We ran LDA on Zr substituting for Ga in β-GaS in P63/mmc (1 in 16) and found that its net spin magnetisation per cell is 1.032 μ_B and its maximum local spin moment is 0.420 μ_B.

We ran HSE06 on a (10-10) slab of Fe5Si in P-3m1 (t_film = 13.6 Å) (remark: doubtful) and found that its work function Φ is 4.06 eV.

When a (0001) slab of AuAl in P6_3/mcm (t_film = 9.5 Å) is calculated with r2SCAN+SOC, the E_surf is 1.04 J m-2.

We ran r2SCAN+D3(BJ)-ATM on Pd5Bi2 in P-1 and found that its N(E) within ~0.4 eV of EF is 0.464 states/eV per atom.